compound & symmetry & theory & average electron effective mass [m_e] \\
\hline
Ca2MnO3Cl & P4/nmm & r²SCAN+U+rVV10 & 1.20 \\
rubidium erbium hafnium telluride (Rb2Er2HfTe6) & C2/m & r²SCAN+rVV10 & 0.58 \\
magnesium nickel oxide (MgNiO2) & R-3m & r²SCAN+U & 3.20 \\
yttrium tin fluoride (Y2SnF8) & C2/m & r2SCAN meta-GGA & 1.50 \\
sodium indium aluminum fluoride (NaIn2AlF6) & Fm-3m & r2SCAN meta-GGA & 0.47 \\
mercury beryllium selenide (Hg3BeSe4) & I-42m & r²SCAN+rVV10 & 0.05 \\
C5H3ClCuNS & P21/c & r²SCAN+rVV10 & 3.70 \\
silver mercury cadmium fluoride (Ag2HgCdF8) & F222 & r2SCAN meta-GGA & 7.70 \\